{"compound": "orthorhombic Sc2ZrAs2SeS", "space_group": "Pmm2", "system": "(2,2) superlattice", "method": "PBE", "formation energy from the elements [eV/atom]": -1.3}
{"compound": "Hf2TiSnC2O2", "space_group": "Pm", "system": "1 + 1 superlattice", "method": "LAK", "remark": "doubtful: it includes the strain energy of another functional's geometry", "formation energy from the elements [eV/atom]": -1.4}
{"compound": "tetragonal ZnSnO2", "space_group": "P4mm", "system": "(1,1) superlattice", "method": "LDA", "remark": "doubtful: it includes the strain energy of another functional's geometry", "formation energy from the elements [eV/atom]": -1.3}
{"compound": "monoclinic Ag2CuAuPd2Sn2", "space_group": "Pm", "system": "(1,1) superlattice", "method": "MACE-MPA-0 (machine-learned potential)", "remark": "doubtful: it relaxed to a cell whose proportions differ from the given one's by over 8%", "formation energy from the elements [eV/atom]": -0.2}
{"compound": "monoclinic MnFeCoNi2", "space_group": "Pm", "system": "(1,1) superlattice", "method": "r2SCAN", "remark": "doubtful: it includes the strain energy of another functional's geometry", "formation energy from the elements [eV/atom]": 0.0}
{"compound": "In3As2P", "space_group": "P3m1", "method": "PBEsol", "formation energy from the elements [eV/atom]": -0.2}
{"compound": "Pd2NiPtGe4", "space_group": "Pm", "system": "1 + 1 superlattice", "method": "MACE-MPA-0 (machine-learned potential)", "formation energy from the elements [eV/atom]": -0.4}
{"compound": "trigonal TaNbSe2Te2", "space_group": "P3m1", "method": "rev-vdW-DF2", "formation energy from the elements [eV/atom]": -0.6}